rhombohedral CsTlBr2 [#166], substitutional S impurity at the Br site (S(Br)), site fraction 1/14 | r2SCAN | ΔE_sub: 2.9 eV
Y2CoNi3As4 [C222], Fe substituting for Ni (5-fold site), 1 in 9 | r2SCAN (remark: doubtful) | ΔE_sub: 0.9 eV
triclinic Ca2Zn2Bi3 [#2], substitutional Pb impurity at the Bi site (Pb(Bi)) (next to 1 Bi, 6 Ca and 1 Zn), site fraction 1/12 | PBEsol | ΔE_sub: 0.4 eV
tetragonal Ti6Ga2N [#123], substitutional Hg impurity at the Ga site (Hg(Ga)), site fraction 1/8 | PBEsol | ΔE_sub: 0.5 eV